NbWC (niobium tungsten carbide) (space group P4/nmm)
functional: GGA-PBEsol
volume: 12.9 Å³ per atom